First-principles data

At the r2SCAN + T-matrix and Boltzmann transport level, As(Si) in zincblende carborundum (1×10²⁰ cm⁻³ of defects in the +1 charge state, neglecting phonon-carrier scattering) (remark: this method missed its lab check on dopants that give free carriers; the defect's scattering is probably a little low) shows an average defect scattering rate of 2 THz phonons from the force-constant difference alone of 0.0027 ns⁻¹, an average defect scattering rate of 3 THz phonons from the force-constant difference alone of 0.019 ns⁻¹, an average defect scattering rate of 4 THz phonons from the force-constant difference alone of 0.075 ns⁻¹, an average defect scattering rate of 6 THz phonons from the force-constant difference alone of 0.44 ns⁻¹, an average defect scattering rate of 8 THz phonons from the force-constant difference alone of 1.9 ns⁻¹ and an average defect scattering rate of 12 THz phonons from the force-constant difference alone of 4.3 ns⁻¹.